First-principles data

1. α-cristobalite SiO2(101) surface with a single-silanol density of 4.9 nm⁻², reaction O-SiH2Me* + O3 → O-SiHMe(OOOH)* (oxidant's insertion; following O-H* + SiH3Me → O-SiH2Me* + H2; the grafted Si is bonded to one O of the surface), 1.63 nm² slab cell: transition-state theory on ωB97M-V//r2SCAN+rVV10 (remark: not checked against measurements; one determinant describes ozone poorly) log rate (base 10, s⁻¹ per free site) with the gas at 1 Torr as the initial state, at 100 °C -2.6, log rate (base 10, s⁻¹ per free site) with the gas at 1 Torr as the initial state, at 200 °C -1.8, log rate (base 10, s⁻¹ per free site) with the gas at 1 Torr as the initial state, at 300 °C -1.2, log rate (base 10, s⁻¹ per free site) with the gas at 1 Torr as the initial state, at 400 °C -0.8, lg(k/s⁻¹), adsorbed state → TS, at 100 °C 3.9, lg(k/s⁻¹), adsorbed state → TS, at 200 °C 5.4